Compound, Space group, System, Theory, Remark, Result
Al2NP, P3m1, "Ge substituting for Al (3-fold site), 1 in 18", GGA-PBE, -, substitution energy 2.16 eV
orthorhombic MoGeSi (100), Pmn21, 10.1 Å film, GGA-PBE, -, work function 4.57 eV
rhombohedral zirconium monochloride, R-3m, -, LDA, doubtful, density of states within about 0.2 eV of the Fermi level 0.253 states/eV per atom
trigonal ZrHf3S4Se4, P3m1, "sheet, 1 layer", GGA-PBE, -, ionization potential 5.72 eV
SrPdPt, Imma, -, r²SCAN, -, density 10.70 g/cm³; mean distance to the nearest neighbour 2.923 Å; lattice constant a 5.514 Å; lattice constant b 5.567 Å; lattice constant c 7.866 Å; mean distance from Pt to its 6 nearest neighbours 2.770 Å
ruthenium, -, "(0001) film, about 8 Å thick", r²SCAN, -, work function 4.99 eV
rhombohedral Sc2SnTe4, R-3m, "neutral Sc-on-Sn antisite defect (ScSn), 28-atom cell", LDA, "doubtful: the moment doesn't fit the electron count, so bands are partly filled on this k-mesh", net spin moment of the cell 0.507 μB; largest spin moment on one atom 0.235 μB
rhombohedral MgGeBr6, R3, "sheet, 1 layer", LDA, -, calculated smallest direct gap 1.479 eV